At the r2SCAN with spin–orbit coupling level, holes in Se2Sr [#140] (remark: The undoped crystal's own electrons and holes change the coefficient by 10 μV/K or more up to 10¹⁸ per cm³ at 900 K, and the second set's often at heavier doping and lower temperature too. Those values hang on the gap, and on giving electrons and holes the same relaxation time. r2SCAN usually makes a gap too narrow. HSE06 gives these bands a gap of 1.47 eV) shows a thermopower at 600 K for a doping level of 1e+18 cm⁻³ of 525 μV/K, a thermopower at 600 K for a doping level of 1e+19 cm⁻³ of 329 μV/K, a thermopower at 600 K for a doping level of 1e+20 cm⁻³ of 151 μV/K and a thermopower at 600 K for a doping level of 1e+21 cm⁻³ of 53 μV/K. At the DFT (r2SCAN) level, orthorhombic perovskite neodymium scandate shows a mean phonon frequency ⟨ω⟩ for Nd atoms of 134 cm^-1, a mean phonon frequency ⟨ω⟩ for Sc atoms of 302 cm^-1 and a mean phonon frequency ⟨ω⟩ for O atoms of 396 cm^-1. At the r2SCAN+rVV10 level, Ca2MgSb2 [Cmc21] (at 600 K) shows a phonon thermal conductivity of 0.89 W/m-K, a lattice thermal conductivity κ_pure of isotopically pure material of 0.89 W/m-K, a κph with boundary scattering for 100 nm grains of 0.74 W/m-K, a lattice thermal diffusivity (D_lat) of 0.64 mm²/s, a volumetric heat capacity at constant volume of 1.38 MJ/(m³ K) and a specific-heat-weighted anharmonic phonon linewidth in percent of frequency of 6.0. According to r2SCAN with spin–orbit coupling, holes in normal spinel dilithium tetrachlorozincate has a thermopower at 600 K for a doping level of 1e+18 cm⁻³ of 797 μV/K, a thermopower at 600 K for a doping level of 1e+19 cm⁻³ of 598 μV/K, a thermopower at 600 K for a doping level of 1e+20 cm⁻³ of 400 μV/K and a thermopower at 600 K for a doping level of 1e+21 cm⁻³ of 206 μV/K.